monoclinic ZrO2 (space group P2_1/c), Si_Zr, charge -1, spin 1/2, about C1 symmetry, nucleus: Zr with 7 O at 2.04 to 2.28 Å, 3.46 Å from the atom with the most spin by PBEsol on HSE06 geometries (remark: the isotropic part is numerically unsure by about 3 MHz; the isotropic part lacks core polarization) -> ⁹¹Zr isotropic hyperfine coupling constant -7.50 MHz